Calculated properties

HSE06 gives cubic Li2Ni3O8Zn in P213 a calculated band gap of 2.75 eV. HSE06 gives orthorhombic O7S2Ti3Y2 in Cmc21 a calculated band gap of 2.01 eV. HSE06 gives triclinic Nb4O11 in P1 a calculated band gap of 3.56 eV. r2SCAN+rVV10 gives orthorhombic K3TaTe4 in Cmc21 a calculated band gap of 1.52 eV.